| Crystal | System | Theory | Remark | Initial-state Zn 1s binding energy relative to the average for zinc in the defect-free film [eV] | Change in the atom's initial-state Zn 1s binding energy on introducing the defect [eV] |
|---|---|---|---|---|---|
| non-crystalline In–Ga–Zn oxide with [In]:[Ga]:[Zn] = 3:1:2 | Zn atom (bonded to 5 O; 3.87 Å from the defect) at interstitial H (charge -1; as a hydroxyl; nearest metals In at 2.6 Å, In at 2.6 Å, Ga at 2.7 Å, Zn at 2.8 Å and In at 3.1 Å) | r2SCAN | not checked against measurements; a learned potential made the glass; it may ionize in a larger cell; metals trap two of the electrons, and in HSE06 such forms are almost never as stable as charge +1; without the cell's charged background, about 0.2 eV higher per unit of positive charge; with the core hole its sign may differ | -0.50 | -0.05 |